Computed values

- AlN [No. 186], wurtzite, (0001)[11̄00] shear at a fixed hydrostatic pressure of 4 GPa, other stress components relaxed, stress and strain relative to the hydrostatic state: r²SCAN interatomic distance of the most elongated Al-N neighbor pair at 17.5% applied shear strain 1.926 Å, interatomic distance of the most elongated Al-N neighbor pair at 21% applied shear strain 1.936 Å, interatomic distance of the most elongated Al-N neighbor pair at 24.5% applied shear strain 1.945 Å, interatomic distance of the most elongated Al-N neighbor pair at 28% applied shear strain 1.950 Å, interatomic distance of the most elongated Al-N neighbor pair at 31.5% applied shear strain 1.949 Å